Q: What does r2SCAN-D4//ωB97X-D3(BJ) give for the gas-phase ion-pair formation e⁻ + W(CO)4(SMe2) → W(CO)3(SMe2)⁻ + CO⁺ + e⁻ (remark: not checked against measurements)?
A: The thermochemical onset at 0 K is 14.55 eV.

Task: estimate the PBE0-D3(BJ)//ωB97X-D3(BJ) result for the polar dissociation of an isolated AlH(PH3) molecule to AlH⁻ and PH3⁺ by electron impact (remark: not checked against measurements).
Answer: thermochemical onset at 0 K 9.76 eV

Q: What does r2SCAN-D4//ωB97X-D3(BJ) give for the gas-phase dissociative ionization e⁻ + BMe2(NHtBu) → BMe(NHtBu)⁺ + CH3 + 2 e⁻ (remark: not checked against measurements)?
A: The thermochemical onset at 0 K is 9.58 eV.

Q: What does B2GP-PLYP-D3(BJ)//ωB97X-D3(BJ) give for the gas-phase dissociative electron attachment e⁻ + MoMeCl2 → MoMeCl + Cl⁻ (remark: not checked against measurements)?
A: The thermochemical onset at 0 K is 0.60 eV.

Task: estimate the PBE0-D3(BJ)//ωB97X-D3(BJ) result for the gas-phase dissociative ionization e⁻ + SnH3(NEt2) → SnH3 + NEt2⁺ (rearranged) + 2 e⁻ (remark: not checked against measurements).
Answer: thermochemical onset at 0 K 7.54 eV

Q: What does B2GP-PLYP-D3(BJ)//ωB97X-D3(BJ) give for the gas-phase dissociative ionization e⁻ + TiCl3(OiPr) → TiCl3⁺ + OiPr + 2 e⁻ (remark: not checked against measurements)?
A: The thermochemical onset at 0 K is 13.21 eV.

Q: What does r2SCAN-D4//ωB97X-D3(BJ) give for the gas-phase dissociative ionization e⁻ + Ti(vinyl)(OMe)3 → Ti(vinyl)(OMe)2⁺ (rearranged) + OCH3 + 2 e⁻ (remark: not checked against measurements)?
A: The thermochemical onset at 0 K is 10.43 eV.

Q: What does ωB97M-V//ωB97X-D3(BJ) give for the ionizing electron–TiO(OH)2 collision producing TiO(OH) + OH⁺ + 2e in the gas phase (remark: not checked against measurements)?
A: The thermochemical onset at 0 K is 18.13 eV.

Q: What does CCSD(T)//ωB97X-D3(BJ) give for the gas-phase dissociative electron attachment e⁻ + Co(OMe) → Co⁻ + OCH3 (remark: not checked against measurements; a ground state's spin is unsure)?
A: The thermochemical onset at 0 K is 2.16 eV.

Task: estimate the ωB97M-V//ωB97X-D3(BJ) result for the gas-phase dissociative electron attachment e⁻ + Ge(iPr)Cl3 → GeCl3⁻ + iPr (remark: not checked against measurements).
Answer: thermochemical onset at 0 K -0.73 eV

Task: estimate the r2SCAN-D4//ωB97X-D3(BJ) result for the gas-phase ion-pair formation e⁻ + HfCl3(OAc) → HfCl3⁺ + OAc⁻ + e⁻ (remark: not checked against measurements).
Answer: thermochemical onset at 0 K 10.26 eV

Task: estimate the B2GP-PLYP-D3(BJ)//ωB97X-D3(BJ) result for the gas-phase ion-pair formation e⁻ + SnCl3(NEtMe) → SnCl2(NEtMe)⁺ + Cl⁻ + e⁻ (remark: not checked against measurements).
Answer: thermochemical onset at 0 K 7.58 eV